DFT results

According to DFT-r2SCAN, an O atom (bonded to 1 In, 1 Ga and 1 Zn; 2.59 Å from the defect) at an O vacancy holding one H (charge -1; as H on metal; the missing O was bonded to 1 In, 1 Ga and 2 Zn; nearest metals Ga at 1.9 Å, Zn at 2.1 Å, In at 2.3 Å, Ga at 2.4 Å and Zn at 2.5 Å) in amorphous InGaZnO4 quenched at 270 K/ps (remark: not checked against measurements; a learned potential made the glass; metals trap two of the electrons, and in HSE06 such forms are almost never as stable as charge +1; without the cell's charged background, about 0.2 eV higher per unit of positive charge; with the core hole its sign may differ) has an O 1s binding energy shift in the initial-state approximation, relative to the O mean in the pristine film of -0.23 eV and an initial-state ΔBE(O 1s) vs. the same atom without the defect of 0.09 eV.